Simulation summary

We ran r2SCAN on Ti3V3Sn2 (R32) and found that its N(EF) including spin-orbit coupling is 0.86 per eV per atom.
We ran r2SCAN on Cs (Cmcm) and found that its Cs 5p PDOS per atom integrated over occupied states is 6.0 and its EF-referenced center of mass of the occupied Cs 5p partial DOS is -11.27 eV.